Simulation summary

Within r2SCAN, modified spinel Mg₂SiO₄ ((001) plane strained biaxially by +1.2%) is found to have a longest Si bond length in the first coordination shell of 1.712 Å and a lattice strain perpendicular to the (001) planes of -0.865 %. Within r2SCAN, Zr₂FeSi₂ (zirconium iron silicide) (C2/m, No. 12) (uniaxial [001] strain of -0.5%) is found to have a longest Si bond length in the first coordination shell of 2.888 Å and an average strain perpendicular to the loading direction of 0.123 %. Within HSE06, ZnSiP₂ (Pna2₁, No. 33) (uniaxial [100] strain of -0.75%) is found to have a longest Si bond length in the first coordination shell of 2.263 Å and an average strain perpendicular to the loading direction of 0.165 %. Within HSE06, ordered Ge₀.₃₇₅Sn₀.₃₇₅Si₀.₂₅ (Cm, No. 8) ((001) plane strained biaxially by +1.5%) is found to have a longest Si bond length in the first coordination shell of 2.641 Å and a lattice strain perpendicular to the (001) planes of -1.181 %. Within r2SCAN, Hf3SiO (Cmcm) is found to have a longest Si bond length in the first coordination shell of 2.783 Å. Na4MgSi2Se6 (C2) (-1% uniaxial strain along [100]) was studied in HSE06, where its longest Si bond length in the first coordination shell equals 2.312 Å and its average strain perpendicular to the loading direction equals 0.248 %. Zr4Ta2SiC4 (C2/m) (at 8 GPa) was studied in r2SCAN, where its longest Si bond length in the first coordination shell equals 2.495 Å and its relative volume variation equals -3.977 %. Within r2SCAN, Ni₄Ti₃Ge₂Si₂ (Immm, No. 71) ((001) plane strained biaxially by +2%) is found to have a longest Si bond length in the first coordination shell of 2.324 Å and a lattice strain perpendicular to the (001) planes of -1.077 %. ordered Si₂.₅Ge₁.₅C (Cm, No. 8) (P = 9 GPa) was studied in r2SCAN, where its longest Si bond length in the first coordination shell equals 2.304 Å and its relative volume variation equals -6.752 %. HfSi4C4Sn (Cm) (-1.5% biaxial strain in the (001) plane) was studied in r2SCAN, where its longest Si bond length in the first coordination shell equals 1.930 Å and its lattice strain perpendicular to the (001) planes equals 0.868 %. Within HSE06, ordered Sn₁.₅Si₁.₅N₄ (C2, No. 5) (uniaxial [001] strain of +1.5%) is found to have a longest Si bond length in the first coordination shell of 1.804 Å and an average strain perpendicular to the loading direction of -0.547 %. Within r2SCAN, Hf₃Co₂Ni₂Si₅ (hafnium cobalt nickel silicide) (Pmm2, No. 25) is found to have a longest Si bond length in the first coordination shell of 3.112 Å.